TaZn3 (space group Pm-3m) was studied in vdW-DF2, where its density of states within about 0.2 eV of the Fermi level equals 0.350 states/eV per atom and its mean Fermi velocity equals 5.501 10⁵ m/s.

α-zirconium (at 8 GPa) was studied in PW91, where its density of states within about 0.2 eV of the Fermi level equals 0.999 states/eV per atom, its mean Fermi velocity equals 3.697 10⁵ m/s, its Drude plasma energy (mean over directions) equals 4.692 eV, its Drude plasma energy (in the basal plane) equals 4.403 eV, its Drude plasma energy (along c) equals 5.221 eV and its resistivity times mean free path, ρλ (mean over directions) equals 10.44 10⁻¹⁶ Ω m².

Within SCAN, lead(II) hydride (space group Fm-3m) (remark: doubtful) is found to have a density of states within about 0.2 eV of the Fermi level of 0.119 states/eV per atom.

hexagonal nickel monotelluride (-0.5% biaxial strain in the (0001) plane) was studied in GGA-PBEsol, where its density of states within about 0.2 eV of the Fermi level equals 0.592 states/eV per atom, its energy relative to the unstrained cell equals 0.596 meV/atom and its mean in-plane stress, positive in tension equals -1.034 GPa.

Within r²SCAN, V6SiAs (space group Pm-3) (-1.5% uniaxial strain along [001], other dimensions held) is found to have a density of states within about 0.2 eV of the Fermi level of 0.951 states/eV per atom, an energy relative to the unstrained cell of 3.275 meV/atom and a uniaxial stress, positive in tension of -5.507 GPa.

Within GGA-PBEsol, TaWMo2P4 (space group Pmm2) is found to have a density of states within about 0.2 eV of the Fermi level of 0.440 states/eV per atom.

Within r²SCAN, CoNiSi2 (space group P4/mmm) (on the lattice of CoPdSi2) is found to have a density of states within about 0.2 eV of the Fermi level of 0.365 states/eV per atom, a mean Fermi velocity of 4.904 10⁵ m/s, a spin polarisation near the Fermi level of -17.05 % and a largest spin moment on one atom of 0.913 μB.

cubic SrTaO3 was studied in RPBE (remark: doubtful), where its density of states within about 0.2 eV of the Fermi level equals 0.227 states/eV per atom.

Within GGA-PBE, BeAl (space group P-6m2) (at 8 GPa) is found to have a density of states within about 0.2 eV of the Fermi level of 0.384 states/eV per atom.

diplatinum silicide (space group P63/mmc) (at 20 GPa) was studied in GGA-PBEsol, where its density of states within about 0.2 eV of the Fermi level equals 0.447 states/eV per atom.

TiMoGe2 (space group P-6m2) (+0.8% biaxial strain in the (0001) plane) was studied in LDA, where its density of states within about 0.2 eV of the Fermi level equals 0.595 states/eV per atom, its mean Fermi velocity equals 3.615 10⁵ m/s, its energy relative to the unstrained cell equals 1.120 meV/atom and its mean in-plane stress, positive in tension equals 1.332 GPa.

Within GGA-PBE, HfMo2Cr (space group P2/m) is found to have a density of states within about 0.2 eV of the Fermi level of 0.899 states/eV per atom and a mean Fermi velocity of 4.217 10⁵ m/s.

Mn3Sn (space group P63/mmc) (no spin) was studied in GGA-PBEsol, where its density of states within about 0.2 eV of the Fermi level equals 2.444 states/eV per atom and its energy relative to the ferromagnetic start equals 233.6 meV per Mn atom.

Within GGA-PBEsol, TiTaO4 (space group P-4m2) (at 4 GPa) is found to have a density of states within about 0.2 eV of the Fermi level of 0.739 states/eV per atom, a spin polarisation near the Fermi level of 80.80 % and a largest spin moment on one atom of 0.661 μB.

Fe2S3 (space group R-3c) was studied in r²SCAN (remark: doubtful), where its density of states within about 0.2 eV of the Fermi level equals 0.245 states/eV per atom.

Within optB88-vdW, TaAs (space group P-6m2) (-1.5% biaxial strain in the (0001) plane) is found to have a density of states within about 0.2 eV of the Fermi level of 0.135 states/eV per atom, an energy relative to the unstrained cell of 5.964 meV/atom and a mean in-plane stress, positive in tension of -3.640 GPa.

Within GGA-PBEsol, GeAs2S2Te2 (space group I-4m2) is found to have a density of states within about 0.2 eV of the Fermi level of 0.322 states/eV per atom.

Within LAK, CoPdF4 (space group Cmmm) (remark: doubtful: the run may have ended in a false, metastable or unconverged electronic or spin state) is found to have a density of states within about 0.2 eV of the Fermi level of 1.718 states/eV per atom, a spin polarisation near the Fermi level of -23.52 % and a largest spin moment on one atom of 2.879 μB.

ZnCu3O4 (space group P4mm) was studied in PBE+D3(BJ), where its density of states within about 0.2 eV of the Fermi level equals 0.383 states/eV per atom.

Within LDA, CoMnP (space group P-62m) (+1.5% uniaxial strain along [1-100]) is found to have a density of states within about 0.2 eV of the Fermi level of 0.755 states/eV per atom, a spin polarisation near the Fermi level of -6.16 % and a largest spin moment on one atom of 2.409 μB.

Within GGA-PBE, MnPtCu (space group P3m1) (remark: not the ground state) is found to have a density of states within about 0.2 eV of the Fermi level of 0.743 states/eV per atom, a mean Fermi velocity of 4.210 10⁵ m/s, a spin polarisation near the Fermi level of -45.57 % and a largest spin moment on one atom of 3.627 μB.

SnGeIn2Te5 (space group R3m) was studied in rSCAN, where its density of states within about 0.2 eV of the Fermi level equals 0.285 states/eV per atom.

Fe2Co3Cu3 (space group P4mm) was studied in GGA-PBEsol, where its density of states within about 0.2 eV of the Fermi level equals 0.821 states/eV per atom, its spin polarisation near the Fermi level equals -56.19 % and its largest spin moment on one atom equals 2.642 μB.

L12 scandium trialuminide was studied in revPBE, where its density of states within about 0.2 eV of the Fermi level equals 0.325 states/eV per atom and its mean Fermi velocity equals 7.240 10⁵ m/s.

ordered Ga2Se0.5Te2.5 (space group Cm) (on the lattice of Sb4SeTe5) was studied in vdW-DF-C09 (remark: doubtful), where its density of states within about 0.2 eV of the Fermi level equals 0.426 states/eV per atom.

Within GGA-PBEsol, CdCoO3 (space group Pm-3m) is found to have a density of states within about 0.2 eV of the Fermi level of 0.764 states/eV per atom, a spin polarisation near the Fermi level of -78.94 % and a largest spin moment on one atom of 1.745 μB.

Within LDA, BaNbO3 (space group Pm-3m) (at 20 GPa) is found to have a density of states within about 0.2 eV of the Fermi level of 0.217 states/eV per atom.

Hf2CAs (space group R-3m) was studied in GGA-PBEsol, where its density of states within about 0.2 eV of the Fermi level equals 0.352 states/eV per atom and its mean Fermi velocity equals 6.159 10⁵ m/s.

Within GGA-PBEsol, CuBiSe2 (space group R-3m) is found to have a density of states within about 0.2 eV of the Fermi level of 0.147 states/eV per atom.

Within GGA-PBEsol, AlVN2H (space group P-6m2) (+2% biaxial strain in the (0001) plane, other dimensions held) is found to have a density of states within about 0.2 eV of the Fermi level of 0.244 states/eV per atom, a spin polarisation near the Fermi level of -39.83 %, a largest spin moment on one atom of 0.731 μB, an energy relative to the unstrained cell of 9.636 meV/atom and a mean in-plane stress, positive in tension of 8.670 GPa.

Zr2InS3 (space group P-3m1) was studied in GGA-PBE, where its density of states within about 0.2 eV of the Fermi level equals 0.493 states/eV per atom.

Within rSCAN, a two-dimensional structure of ordered NiSe0.5Te0.5 (+1.2% uniaxial strain along a shortest lattice vector) is found to have a density of states within about 0.2 eV of the Fermi level of 0.847 states/eV per atom.